Simulation summary

Task: estimate the PET-OMat-S (machine-learned potential) result for Li2O (dilithium oxide) (space group Fm-3m) (-3% isotropic strain within the (110) plane).
Answer: κ_l,avg (300 K) 24.60 W/mK and average lattice thermal conductivity of the isotopically pure crystal at 300 K 25.55 W/mK

Task: estimate the DFT-r2SCAN result for Mg3ZnO4 (space group P-6m2) (at a pressure of 6 GPa).
Answer: κ_l,avg (300 K) 40.10 W/mK, phonon thermal conductivity perpendicular to the c-axis at 300 K 35.81 W/mK, phonon thermal conductivity along the c-axis at 300 K 48.68 W/mK and average lattice thermal conductivity of the isotopically pure crystal at 300 K 42.07 W/mK

Q: What does DFT-r2SCAN give for Si3GeO8 (space group R-3) (remark: doubtful: two programs disagree under PBEsol)?
A: The κ_l,avg (300 K) is 15.64 W/mK, the phonon thermal conductivity along the c-axis at 300 K is 18.30 W/mK and the average lattice thermal conductivity of the isotopically pure crystal at 300 K is 15.97 W/mK.

Task: estimate the DFT-r2SCAN result for In2BiSb (space group P-4m2) (remark: doubtful: two programs disagree under PBEsol).
Answer: κ_l,avg (300 K) 6.345 W/mK, phonon thermal conductivity perpendicular to the c-axis at 300 K 6.429 W/mK and average lattice thermal conductivity of the isotopically pure crystal at 300 K 6.354 W/mK

Task: estimate the PET-MAD-S 1.6 (machine-learned potential) result for TiGeO4 (space group Cmmm).
Answer: κ_l,avg (300 K) 20.02 W/mK and average lattice thermal conductivity of the isotopically pure crystal at 300 K 20.34 W/mK

Q: What does DFT-r2SCAN give for zinc-blende ZnTe (sheared by +2.25% between the [110] and [001] axes)?
A: The κ_l,avg (300 K) is 19.08 W/mK and the average lattice thermal conductivity of the isotopically pure crystal at 300 K is 19.96 W/mK.
In experiments on unstrained ZnTe (F-43m), the thermal conductivity is 0.18 W/(cm K) (300 K, lattice part).

Task: estimate the PET-OMAD-S (machine-learned potential) result for MgCdSSe (space group R3m) (-2.25% isotropic strain within the (0001) plane).
Answer: κ_l,avg (300 K) 6.815 W/mK, phonon thermal conductivity perpendicular to the c-axis at 300 K 7.252 W/mK, phonon thermal conductivity along the c-axis at 300 K 5.940 W/mK and average lattice thermal conductivity of the isotopically pure crystal at 300 K 6.979 W/mK

Q: What does PET-OMAD-S (machine-learned potential) give for Ga2AlN3 (space group I-4m2) (at a pressure of 5 GPa)?
A: The κ_l,avg (300 K) is 120.5 W/mK, the phonon thermal conductivity perpendicular to the c-axis at 300 K is 133.3 W/mK and the average lattice thermal conductivity of the isotopically pure crystal at 300 K is 132.2 W/mK.